Computed values

r²SCAN gives an O atom (bonded to 2 In and 2 Zn; 3.01 Å from the defect) at an O vacancy holding one H (charge +1; as H on metal; the missing O was bonded to 2 In and 2 Zn; nearest metals Zn at 1.9 Å, In at 2.0 Å, Zn at 2.3 Å, In at 2.4 Å and Zn at 3.3 Å) in amorphous In-Zn oxide (In:Zn = 1:2) (remark: not checked against measurements; a learned potential made the glass; without the cell's charged background, about 0.2 eV higher per unit of positive charge; with the core hole its sign may differ) an initial-state O 1s binding-energy shift (relative to its element's mean in the defect-free film) of 0.25 eV and an initial-state O 1s binding-energy shift (relative to the same atom without the defect) of 0.07 eV.